Simulation summary

Crystal, Case, Theory, Remark, 0 K thermochemical limit for the reaction [eV]
gas-phase dissociative ionization e⁻ + TeMe(NHMe) → TeMe⁺ + NHMe + 2 e⁻, -, r²SCAN-D4//ωB97X-D3(BJ), not checked against measurements, 10.04
F⁻ + CrO2F⁺ ion-pair channel of gas-phase CrO2F2 under electron impact, -, PBE0-D3(BJ)//ωB97X-D3(BJ), not checked against measurements, 12.06
gas-phase dissociative ionization e⁻ + disilazane → NSi2H6⁺ (rearranged) + H + 2 e⁻, -, r²SCAN-D4//ωB97X-D3(BJ), not checked against measurements, 10.44
gas-phase dissociative ionization e⁻ + PdCl2(PMe3) → PdCl(PMe3) + Cl⁺ + 2 e⁻, -, r²SCAN-D4//ωB97X-D3(BJ), not checked against measurements, 16.57
I⁻ + AlHI⁺ ion-pair channel of gas-phase AlHI2 under electron impact, -, PBE0-D3(BJ)//ωB97X-D3(BJ), not checked against measurements, 7.68
gas-phase DEA pathway of Pt(C2H4)(CO)3 with Pt(CO)3⁻ as the ionic fragment and C2H4 as the neutral fragment, -, ωB97M-V//ωB97X-D3(BJ), not checked against measurements, -0.78
gas-phase ion-pair formation e⁻ + MeNO2 → NO2⁻ + CH3⁺ + e⁻, parent molecule: nitromethane, B2GP-PLYP-D3(BJ)//ωB97X-D3(BJ), not checked against measurements, 10.07
ionizing electron–CoBr(CO)2 collision producing CoBr(CO) + CO⁺ + 2e in the gas phase, -, PBE0-D3(BJ)//ωB97X-D3(BJ), not checked against measurements, 14.99